DFT results

1. Y2CuZnAs2O2 (P-4m2), Al substituting for Zn, 1 in 4: vdW-DF2 (remark: doubtful: it includes the strain energy of another functional's geometry) energy of substitution -0.92 eV
2. rhombohedral In2Al3P5 (R3m), (11-20) surface, 6.0 Å thin film: optB88-vdW (remark: doubtful: it includes the strain energy of another functional's geometry) surface energy γ 0.93 J/m2